First-principles data

At the r2SCAN with HSE06 band edges level, an O substitutional on N (O(N)) in ordered Sc0.125Al0.875N [Cm, no. 8] (Wyck. 2a, frac. coords. 0.76 0 0.65) (remark: further charges may be stable) shows an unpaired electron count at charge +1 of 0.00 and an unpaired electron count at charge 0 of 1.

At the r2SCAN with HSE06 band edges level, Li at an interstitial site (Li(i)) in DyPS4 [I41/acd, no. 142] (at the chemical potential limit most favorable to the defect) (remark: further charges may be stable) shows a midgap formation energy of 0.53 eV.

At the HSE06 level, the TlPrMo2O8 (201) surface [P4/nnc, no. 126] (terminated by O (out of Mo2O2), with O, half a layer of Mo2O2, O, TlPrO2, O, O, Mo2O (out of Mo2O2) and O beneath, from the bulk band edges) (remark: 4f levels left out) shows an ionisation energy of 8.31 eV.

According to r2SCAN with HSE06 band edges, Sr vacancy in SrCuAs [P63/mmc] (in the growth that favours it most) has a midgap formation energy of 0.37 eV.

At the r2SCAN with HSE06 band edges level, a F substitutional on O (F(O)) in LiNbO3-type ZnSnO3 [R3c, no. 161] (at the chemical potential limit most favorable to the defect) shows a midgap formation energy of -1.05 eV.

At the HSE06 level, the (110) surface of Zn4B6O12S [I-43m] (ending in half a plane of B over 2 O, from the bulk band edges) shows an ionisation energy of 9.33 eV.

At the r2SCAN+rVV10 level, the Sc2Te3 (10-1) surface [C2/m, no. 12] (Sc2Te3-terminated, with Sc2Te3 beneath) shows a Sc surface-atom displacement along the outward normal, referenced to the slab center of -0.18 Å.

At the r²SCAN level, the (001) surface of Y2PdSi3 [Fmmm] (ending in half a plane of Y over 2 Si) shows a half the trace of the surface stress tensor (tensile positive) of 0.7 N/m.

At the r2SCAN+rVV10 with HSE06 band edges level, a S antisite on the Sn site (S(Sn)) in ZrSnS3 [Pnma, no. 62] (at the chemical potential limit most favorable to the defect) (remark: further charges may be stable) shows a midgap formation energy of 2.11 eV.

According to HSE06, the Li-Mg pair (Li(Al)–Mg(Al)) in 2H-AlN (remark: shallow levels aren't counted) has a maximum stable defect charge q of 1 e and a lowest stable q of -3 e.

According to r²SCAN, the As-vacancy pair (As(Si)–v(O)) in quartz (SiO2) [P3221, no. 154] (remark: the host may rearrange around As_Si–v_O(+2); As_Si–v_O(+2) may not be converged; the host may rearrange around As_Si–v_O(+1)) has a transition level ε(+1/+2) measured from the VBM of -0.30 eV.

According to r²SCAN, the CaAg2IrF8 (010) surface [P2/m, no. 10] (terminated by half a layer of CaF2, with Ag beneath) has a Ca surface-atom displacement along the outward normal, referenced to the slab center of -0.30 Å and a F surface-atom displacement along the outward normal, referenced to the slab center of -0.07 Å.

At the r²SCAN level, the AgHg2GaS4 (101) surface [I-42m, no. 121] (terminated by half a layer of Ag, with S beneath, from the bulk band edges) shows an ionisation energy of 5.92 eV.

According to r2SCAN+rVV10 with HSE06 band edges, a P vacancy defect (v(P)) in Sr3AlP3 [Cmce, no. 64] (on the 16g position, fractional coordinates 0.16, 0.2, 0.62) (remark: further charges may be stable) has a full width at half maximum of the emission band at 300 K for electron capture at charge +2 of 0.36 eV.

According to r2SCAN+rVV10, the (0001) surface of Ba8Pt3P [R-3m] (ending in 4 Ba over Pt3P) has a surface formation energy of 0.29 J/m².

At the HSE06 level, the LaAsO3 (001) surface [P21/m, no. 11] (O-terminated, with As beneath, from the bulk band edges) shows a CBM depth below vacuum of 1.95 eV.

According to r²SCAN, the Sr3Cu2Fe2O5S2 (101) surface [I4/mmm, no. 139] (terminated by half a layer of Sr, with O beneath) has a surface formation energy of 1.00 J/m².

According to HSE06, the ordered Mg0.25Hg0.75Te (110) surface [Pmn21, no. 31] (MgTe-terminated, with HgTe beneath, from the bulk band edges) has an ionisation energy of 5.45 eV.

According to r2SCAN with HSE06 band edges, an Al substitutional on Si (Al(Si)) in Ba2MgSi2O7 [C2/c, no. 15] (remark: further charges may be stable) has a full width at half maximum of the emission band at 300 K for electron capture at charge 0 of 0.70 eV.

According to HSE06, a C substitutional on Sb (C(Sb)) in Hf2ZrPt4Sb4 [I-42m, no. 121] (4e Wyckoff site, (x, y, z) = (0, 0, 0.27)) has a transition level ε(0/+1) measured from the VBM of 0.41 eV, a transition level ε(0/+1) measured down from the CBM of 1.06 eV, a transition level ε(−1/0) measured from the VBM of 0.71 eV and a transition level ε(−1/0) measured down from the CBM of 0.76 eV.

At the r²SCAN level, the MnFe4Si3 (010) surface [Amm2, no. 38] (terminated by 2 Si, with 2 Fe beneath) shows a site-projected magnetic moment of the outermost Fe atoms of 2.34 Bohr magnetons and a site-projected magnetic moment of the outermost Mn atoms of 3.25 Bohr magnetons.

According to r2SCAN+rVV10, ZrVTe4 [C2/m] has a net magnetic moment of the monolayer of 1.48 μB per formula unit, a layer thickness between outermost atomic planes of 3.62 Å, a layer strain upon isolation from the bulk of -0.8 %, an interlayer spacing in the crystal of 6.70 Å and a closest atomic contact between neighboring layers of 3.80 Å.

According to HSE06, the (110) surface of LaY3O6 [Ia-3] (ending in O over YO, O and 2 La, from the bulk band edges) has a CBM depth below vacuum of -0.25 eV.

At the r²SCAN level, the monoclinic SiP2O7 (001) surface [P21/c, no. 14] (O-terminated, with P beneath) shows a position of filled surface states above the valence band edge of 1.72 eV and a half the trace of the surface stress tensor (tensile positive) of 2.0 N/m.